Computed values

Compound & Symmetry & System & expt. & Theory & Result \\
\hline
HfVTa4Nb4 & P-1 & - & - & PBEsol & D$_{calc}$ 12.57 g/cm³; average nearest-neighbor distance ⟨d$_{NN}$⟩ 2.785 Å; a-axis lattice constant 5.416 Å; length of lattice vector b 5.429 Å; c lattice constant 7.139 Å; mean bond length at the V site for 14-fold coordination 3.010 Å \\
Li2Lu2STe3 & C2 & - & - & r2SCAN & D$_{calc}$ 4.962 g/cm³; average nearest-neighbor distance ⟨d$_{NN}$⟩ 2.637 Å; a-axis lattice constant 14.22 Å; length of lattice vector b 6.380 Å; c lattice constant 6.413 Å; interaxial angle β in the conventional cell 116.4 deg \\
K$_{6}$Ag$_{2}$IBr$_{3}$ & No. 5 & - & - & HSE06 & D$_{calc}$ 2.754 g/cm³; average nearest-neighbor distance ⟨d$_{NN}$⟩ 3.369 Å; a-axis lattice constant 8.434 Å; length of lattice vector b 14.75 Å; c lattice constant 8.424 Å; interaxial angle β in the conventional cell 109.9 deg \\
Ir$_{3}$PtSn$_{8}$ & No. 221 & - & - & r2SCAN & D$_{calc}$ 10.99 g/cm³; average nearest-neighbor distance ⟨d$_{NN}$⟩ 2.759 Å; a-axis lattice constant 6.384 Å; mean bond length at the Pt site for 8-fold coordination 2.788 Å; mean bond length at the Ir site for 8-fold coordination 2.756 Å \\
Mg$_{2}$TeSe & No. 129 & (2,2) superlattice & - & r2SCAN & D$_{calc}$ 4.510 g/cm³; average nearest-neighbor distance ⟨d$_{NN}$⟩ 2.720 Å; a-axis lattice constant 4.057 Å; c lattice constant 11.42 Å; mean bond length at the Se site for 6-fold coordination 2.805 Å; mean bond length at the Te site for 6-fold coordination 2.926 Å \\
PbSnO3 & C2/m & - & PbSnO3 (phase not stated): density = 8.1 g/cm³ & HSE06 & D$_{calc}$ 8.255 g/cm³; average nearest-neighbor distance ⟨d$_{NN}$⟩ 2.076 Å; a-axis lattice constant 10.77 Å; length of lattice vector b 4.027 Å; c lattice constant 6.993 Å; interaxial angle β in the conventional cell 97.30 deg \\
Al$_{5}$N$_{2}$P$_{2}$Sb & No. 160 & - & - & r2SCAN & D$_{calc}$ 3.318 g/cm³; average nearest-neighbor distance ⟨d$_{NN}$⟩ 2.120 Å; a-axis lattice constant 3.598 Å; c lattice constant 46.42 Å; average first-shell bond length around the Al site 2.160 Å \\
Ni$_{2}$AgAu & No. 10 & - & - & r2SCAN & D$_{calc}$ 12.33 g/cm³; average nearest-neighbor distance ⟨d$_{NN}$⟩ 2.676 Å; a-axis lattice constant 4.608 Å; length of lattice vector b 2.745 Å; c lattice constant 4.808 Å; interaxial angle β in the conventional cell 110.8 deg \\
WTeSe4 & P2/m & - & - & r2SCAN+rVV10 & D$_{calc}$ 6.890 g/cm³; average nearest-neighbor distance ⟨d$_{NN}$⟩ 2.572 Å; mean bond length at the Te site for 6-fold coordination 2.798 Å; mean bond length at the W site for 6-fold coordination 2.541 Å \\
ZnBiCl & No. 63 & - & - & r2SCAN+D3(BJ) & D$_{calc}$ 6.126 g/cm³; average nearest-neighbor distance ⟨d$_{NN}$⟩ 2.490 Å; a-axis lattice constant 4.860 Å; length of lattice vector b 16.77 Å; c lattice constant 4.122 Å; Cl-site bond length averaged over the 2 nearest neighbours 2.385 Å \\
CsCdSbCl$_{6}$ & No. 149 & - & - & r2SCAN & D$_{calc}$ 2.992 g/cm³; average nearest-neighbor distance ⟨d$_{NN}$⟩ 2.743 Å; a-axis lattice constant 6.909 Å; c lattice constant 7.783 Å; Cd-site bond length averaged over the 6 nearest neighbours 2.644 Å \\
Ba$_{2}$SSe & No. 123 & - & - & r2SCAN & D$_{calc}$ 4.584 g/cm³; average nearest-neighbor distance ⟨d$_{NN}$⟩ 3.269 Å; a-axis lattice constant 4.623 Å; c lattice constant 6.538 Å; Ba-site bond length averaged over the 6 nearest neighbours 3.269 Å \\
WRu2Ir & P4/mmm & - & - & r2SCAN & D$_{calc}$ 16.91 g/cm³; average nearest-neighbor distance ⟨d$_{NN}$⟩ 2.716 Å; a-axis lattice constant 3.847 Å; c lattice constant 3.836 Å; Ir-site bond length averaged over the 12 nearest neighbours 2.718 Å \\
Pd$_{6}$Cu$_{2}$AuZn$_{3}$ & No. 65 & - & - & PBEsol & D$_{calc}$ 11.57 g/cm³; average nearest-neighbor distance ⟨d$_{NN}$⟩ 2.582 Å; a-axis lattice constant 4.147 Å; length of lattice vector b 12.48 Å; c lattice constant 6.424 Å; mean bond length at the Au site for 12-fold coordination 2.769 Å \\
HfZr$_{3}$Zn$_{2}$N$_{2}$ & No. 8 & - & - & r2SCAN & D$_{calc}$ 7.999 g/cm³; average nearest-neighbor distance ⟨d$_{NN}$⟩ 2.382 Å; a-axis lattice constant 13.82 Å; length of lattice vector b 3.280 Å; c lattice constant 5.631 Å; interaxial angle β in the conventional cell 96.65 deg \\
CdHg$_{2}$ZnTe$_{2}$S$_{2}$ & No. 38 & - & - & r2SCAN & D$_{calc}$ 6.510 g/cm³; average nearest-neighbor distance ⟨d$_{NN}$⟩ 2.562 Å; a-axis lattice constant 4.311 Å; length of lattice vector b 8.737 Å; c lattice constant 12.17 Å; mean bond length at the Te site for 4-fold coordination 2.757 Å \\
Na$_{2}$Al$_{2}$Se$_{3}$S & No. 1 & - & - & HSE06 & D$_{calc}$ 3.021 g/cm³; average nearest-neighbor distance ⟨d$_{NN}$⟩ 2.463 Å; a-axis lattice constant 6.132 Å; length of lattice vector b 6.347 Å; c lattice constant 6.512 Å; mean bond length at the Se site for 2-fold coordination 2.399 Å \\
CaLa$_{2}$Cd$_{3}$ & No. 123 & - & - & r2SCAN & D$_{calc}$ 6.111 g/cm³; average nearest-neighbor distance ⟨d$_{NN}$⟩ 3.366 Å; a-axis lattice constant 3.891 Å; c lattice constant 11.76 Å; Cd-site bond length averaged over the 8 nearest neighbours 3.378 Å \\
ZnBiBr & No. 63 & - & - & r2SCAN+D3(BJ) & D$_{calc}$ 6.312 g/cm³; average nearest-neighbor distance ⟨d$_{NN}$⟩ 2.568 Å; a-axis lattice constant 4.841 Å; length of lattice vector b 18.41 Å; c lattice constant 4.182 Å; Br-site bond length averaged over the 2 nearest neighbours 2.502 Å \\
Cs$_{3}$K$_{3}$Br$_{2}$ClI$_{3}$ & No. 8 & - & - & r2SCAN & D$_{calc}$ 3.318 g/cm³; average nearest-neighbor distance ⟨d$_{NN}$⟩ 3.429 Å; a-axis lattice constant 8.688 Å; length of lattice vector b 15.04 Å; c lattice constant 8.849 Å; interaxial angle β in the conventional cell 109.1 deg \\
Nb3C2 & C2/m & - & - & r2SCAN & D$_{calc}$ 7.649 g/cm³; average nearest-neighbor distance ⟨d$_{NN}$⟩ 2.164 Å; a-axis lattice constant 5.462 Å; length of lattice vector b 9.420 Å; c lattice constant 5.436 Å; interaxial angle β in the conventional cell 110.0 deg \\
Hf$_{4}$Al & No. 87 & - & - & r2SCAN & D$_{calc}$ 11.78 g/cm³; average nearest-neighbor distance ⟨d$_{NN}$⟩ 3.013 Å; a-axis lattice constant 6.979 Å; c lattice constant 4.289 Å; Hf-site bond length averaged over the 12 nearest neighbours 3.094 Å \\
Sc4Sb3Se & Pm-3m & - & - & r2SCAN & D$_{calc}$ 5.318 g/cm³; average nearest-neighbor distance ⟨d$_{NN}$⟩ 2.899 Å; a-axis lattice constant 5.798 Å; Sb-site bond length averaged over the 6 nearest neighbours 2.899 Å \\
CuSnSb$_{2}$ & No. 65 & - & - & PBEsol & D$_{calc}$ 7.493 g/cm³; average nearest-neighbor distance ⟨d$_{NN}$⟩ 2.666 Å; a-axis lattice constant 5.690 Å; length of lattice vector b 8.314 Å; c lattice constant 3.989 Å; Cu-site bond length averaged over the 6 nearest neighbours 2.686 Å \\
CaO$_{2}$ & No. 205 & - & CaO2 (I4/mmm): density = 3.23 g/cm³ & r2SCAN & D$_{calc}$ 3.021 g/cm³; average nearest-neighbor distance ⟨d$_{NN}$⟩ 1.779 Å; a-axis lattice constant 5.412 Å; Ca-site bond length averaged over the 6 nearest neighbours 2.356 Å \\
Nb$_{4}$MoSi & No. 65 & - & - & r2SCAN & D$_{calc}$ 8.187 g/cm³; average nearest-neighbor distance ⟨d$_{NN}$⟩ 2.713 Å; a-axis lattice constant 4.423 Å; length of lattice vector b 13.16 Å; c lattice constant 3.453 Å; mean bond length at the Nb site for 14-fold coordination 3.005 Å \\
BaSrPtSi & No. 160 & - & - & r2SCAN & D$_{calc}$ 5.331 g/cm³; average nearest-neighbor distance ⟨d$_{NN}$⟩ 2.880 Å; a-axis lattice constant 4.321 Å; Si-site bond length averaged over the 3 nearest neighbours 2.495 Å \\
Li$_{2}$PtH$_{6}$ & No. 225 & (001) in-plane biaxial strain of +3.6% & - & r2SCAN & D$_{calc}$ 4.536 g/cm³; average nearest-neighbor distance ⟨d$_{NN}$⟩ 1.800 Å; d$_{min}$(Li–first shell) 2.387 Å; maximum distance from Li to its first-shell neighbors 2.451 Å; relative change in the (001) interplanar spacing -2.059 % \\
Ti$_{2}$Ni$_{2}$GeSi & No. 99 & - & - & r2SCAN & D$_{calc}$ 6.402 g/cm³; average nearest-neighbor distance ⟨d$_{NN}$⟩ 2.440 Å; a-axis lattice constant 3.622 Å; c lattice constant 6.204 Å; Ti-site bond length averaged over the 13 nearest neighbours 2.864 Å \\
BaSnSSe & Pmm2 & - & - & HSE06 & D$_{calc}$ 4.776 g/cm³; average nearest-neighbor distance ⟨d$_{NN}$⟩ 2.894 Å; a-axis lattice constant 4.338 Å; length of lattice vector b 6.115 Å; c lattice constant 4.811 Å; Ba-site bond length averaged over the 6 nearest neighbours 3.202 Å \\
BaCa3CdTe5 & Cm & - & - & PBEsol & D$_{calc}$ 5.159 g/cm³; average nearest-neighbor distance ⟨d$_{NN}$⟩ 3.105 Å; a-axis lattice constant 14.86 Å; length of lattice vector b 4.486 Å; c lattice constant 11.11 Å; interaxial angle β in the conventional cell 118.9 deg \\
In2Al2As3Bi & R3m & - & - & r2SCAN & D$_{calc}$ 5.368 g/cm³; average nearest-neighbor distance ⟨d$_{NN}$⟩ 2.558 Å; a-axis lattice constant 4.260 Å; c lattice constant 42.37 Å; Bi-site bond length averaged over the 4 nearest neighbours 2.817 Å \\